DFT results

At the r2SCAN level, InAl$_2$GaP$_2$Sb$_2$ [Pm] shows a mean P-site bond distance (CN = 4) of 2.449 Å. At the r2SCAN level, Ga$_2$Al$_2$P$_3$Sb [C2] shows a mean P-site bond distance (CN = 4) of 2.390 Å.